Computed values

crystal; system; method; remark; Hf(film)–Rh(electrode) contacts per unit interface area [per nm²]; min. contact length (film Hf to electrode Rh) [Å]; average Hf(film)–Rh(electrode) contact distance [Å]
polar o-phase (Pca21) Hf0.5Zr0.5O2 (111) layer between two grounded Rh (111) contacts; 6 cation planes thick, ordered alloy, fcc Rh strained to fit the film, abrupt single-domain model, polarization counted from cubic fluorite, with 1/2 O added for each outermost cation at its top interface, polarized away from the top interface, at the interface that the polarization points toward; r2SCAN+rVV10; not checked against measurements; 13.3; 2.92; 3.27